First-principles data

1. Y2Rh4IrB4 (space group Fmmm): r²SCAN ρλ figure of merit along the worst transport axis 27.7 ×10⁻¹⁶ Ω m²
2. Pd13Ga2 (space group P-1): r²SCAN ρλ figure of merit along the worst transport axis 15.2 ×10⁻¹⁶ Ω m²
3. YCoGa2 (space group Cmmm): r²SCAN ρλ figure of merit along the worst transport axis 58.7 ×10⁻¹⁶ Ω m²
4. Y5CuAu4 (space group P4/mmm): r²SCAN ρλ figure of merit along the worst transport axis 18.5 ×10⁻¹⁶ Ω m²
5. Cr4Ni (space group Fmmm): r²SCAN ρλ figure of merit along the worst transport axis 30.8 ×10⁻¹⁶ Ω m²
6. LuPt2Be (space group Cmcm): r²SCAN ρλ figure of merit along the worst transport axis 22.1 ×10⁻¹⁶ Ω m²
7. HfTa2Se6 (space group C2/m): r²SCAN+rVV10 ρλ figure of merit along the worst transport axis 165 ×10⁻¹⁶ Ω m²
8. Y2Pt4CuP3 (space group P-4m2): r²SCAN ρλ figure of merit along the worst transport axis 36.6 ×10⁻¹⁶ Ω m²
9. Ba2SbAs2 (space group P4/mbm): r²SCAN+rVV10 ρλ figure of merit along the worst transport axis 33.8 ×10⁻¹⁶ Ω m²
10. Rh6Sn5B2 (space group P-62m): r²SCAN ρλ figure of merit along the worst transport axis 25.0 ×10⁻¹⁶ Ω m²
11. Ba3YPd2O9 (space group P63/mmc): r²SCAN ρλ figure of merit along the worst transport axis 127 ×10⁻¹⁶ Ω m², transport spin polarization -96 %
12. SrNi6Ge4 (space group P-6m2): r²SCAN ρλ figure of merit along the worst transport axis 24.1 ×10⁻¹⁶ Ω m²
13. La3ZnO6 (space group Cmc21): r²SCAN ρλ figure of merit along the worst transport axis 729 ×10⁻¹⁶ Ω m², transport spin polarization -99 %
14. MnPdAuZn (space group I-4m2): r²SCAN ρλ figure of merit along the worst transport axis 14.0 ×10⁻¹⁶ Ω m²
15. CaAuCd (space group Pnma): r²SCAN ρλ figure of merit along the worst transport axis 19.4 ×10⁻¹⁶ Ω m²
16. YZn9Al2 (space group I41/amd): r²SCAN ρλ figure of merit along the worst transport axis 29.0 ×10⁻¹⁶ Ω m²